Computed values

We ran r²SCAN+rVV10 on monoclinic MnFeTe4 [P2/m, monoclinic] and found that its layer thickness between outermost nuclei is 3.16 Å, its layer spacing in the crystal is 5.81 Å and its shortest contact between layers is 3.62 Å.
We ran r²SCAN+rVV10 on rhombohedral Hf2Zr3P2Te4 [R-3m, rhombohedral] and found that its layer thickness between outermost nuclei is 17.14 Å, its layer strain when freed is 0.0 %, its layer spacing in the crystal is 20.50 Å and its shortest contact between layers is 4.01 Å.